First-principles data

According to rev-vdW-DF2, TaF adsorbed on Si-terminated TaSi2(10-12) has a closest Ta(ads)–Si(surf) contact of 2.55 angstrom, a shortest bond between an Ta atom of the adsorbate and an Ta atom of the surface of 3.16 angstrom and a Ta–F bond length in the adsorbate of 1.89 angstrom.